Within RPBE//rev-vdW-DF2, the reaction cyclo[CH(SiI)CHCHCHCH]* → cyclo[CH(Si)CHCHCHCH]* + I* on Si-terminated NbSi2(10-12) (remark: not checked against measurements) is found to have a ΔE of reaction with adsorbates at infinite separation of -0.81 eV.
The reaction O-Hf(NEtMe)3* + H2O → O-Hf(NEtMe)2(OH)* + HNEtMe (co-reactant's ligand exchange; following O-H* + Hf(NEtMe)4 → O-Hf(NEtMe)3* + HNEtMe; the grafted Hf is bonded to one O and two OH of the surface) on hydroxyl-terminated α-Al2O3(0001), 15.3 bridging OH per nm² (periodic surface cell, 1.37 nm²) was studied in transition-state theory on RPBE//r²SCAN+rVV10 (remark: r2SCAN+rVV10 missed its lab check on barriers), where its log10(rate/s⁻¹) per free site from the gas at 1 Torr, 100 °C equals -6.8, its log10(rate/s⁻¹) per free site from the gas at 1 Torr, 200 °C equals -4.8, its log10(rate/s⁻¹) per free site from the gas at 1 Torr, 300 °C equals -3.5, its log10(rate/s⁻¹) per free site from the gas at 1 Torr, 400 °C equals -2.5, its log10(k/s⁻¹) from the adsorbed state at 100 °C equals 1.3 and its log10(k/s⁻¹) from the adsorbed state at 200 °C equals 3.8.
the gas-phase ion-pair formation e⁻ + Ti(CF3)(OMe)3 → Ti(CF3)(OMe)2⁺ (rearranged) + OCH3⁻ + e⁻ was studied in B2GP-PLYP-D3(BJ)//ωB97X-D3(BJ) (remark: not checked against measurements), where its reaction threshold energy from thermochemistry at 0 K equals 8.61 eV.
The 96 O atoms in amorphous InGaZnO4 quenched at 3 K/ps (quenched, defect-free, sample ID 2) was studied in r²SCAN with semicore states (remark: such values missed their lab check; a learned potential made the glass), where its average magnitude of the ¹⁷O quadrupole coupling constant C_Q over all O atoms equals 3.85 MHz, its average absolute nuclear quadrupole coupling constant (C_Q) of ¹⁷O for the 54 sites with 3-fold metal coordination equals 4.76 MHz and its average absolute nuclear quadrupole coupling constant (C_Q) of ¹⁷O for the 42 sites with 4-fold metal coordination equals 2.67 MHz.